| formula | symmetry | method | remark | result |
|---|---|---|---|---|
| Cs₃Sb₂ | C2/c, monoclinic | r2SCAN+rVV10 | - | zz component of the Sb electric-field-gradient tensor in its principal axis system 26.1 ×10²¹ V/m²; asymmetry parameter η of the Sb EFG tensor 0.87; modulus of the antimony nuclear quadrupole coupling e²Qq/h 343 MHz; frequency of the uppermost Sb NQR line 92.5 MHz |
| Nb₃In | P4/mmm, tetragonal | r2SCAN meta-GGA | - | real dielectric function ε_1(633 nm) 5.8; imaginary permittivity ε″ at 633 nm 30 |
| CaSbF₅ | P2₁/c, monoclinic | r2SCAN meta-GGA | - | number of electrons in occupied 5s states per Sb atom 1.7; VBM-referenced center of mass of the occupied Sb 5s partial DOS -5.06 eV; number of electrons in occupied 5p states per Sb atom 1.1; VBM-referenced center of mass of the occupied Sb 5p partial DOS -3.98 eV; number of electrons in occupied 2p states per F atom 5.7; VBM-referenced center of mass of the occupied F 2p partial DOS -3.42 eV |
| Na₂TlRhCl₆ | R3, rhombohedral | r2SCAN+rVV10 | - | electron DOS mass m_de 3.4 m0; effective density of states at the conduction band edge at 300 K 1.5e+20 per cm³; energy of the next conduction band above the lowest one 0.14 eV; m_h 2.8 m0; hole density-of-states effective mass 5.2 m0; effective density of states in the valence band at 300 K 3e+20 per cm³ |
| beryllium diphosphide (BeP₂) | P4₁2₁2, tetragonal | HSE06 hybrid DFT | - | calculated direct band gap 2.18 eV; calculated electronic band gap E_g with SOC included 2.10 eV |
| C₅H₁₀Cl₂CuN₄ | P1̄, triclinic | r2SCAN+rVV10 | - | shear modulus G 6.1 GPa; Young's modulus E 16.0 GPa; Poisson ratio 0.30; density 1.84 g/cm3; bulk modulus of elasticity 13.0 GPa; universal anisotropy factor A_U 1.5 |
| InTiTe₂ | P3̄m1, trigonal | r2SCAN+rVV10 | metallic, and in good metals electrons carry most of the heat | B/G ratio 2.08; longitudinal wave speed c_L 3.23 km s⁻¹; transverse sound velocity 1.75 km s⁻¹; mean sound speed 1.95 km s⁻¹; Debye characteristic temperature 192 K; minimum phonon thermal conductivity 0.41 W/m-K |
| Ca₈MgPd₂ | C2/m, monoclinic | r2SCAN meta-GGA | - | calculated band gap 0.00 eV |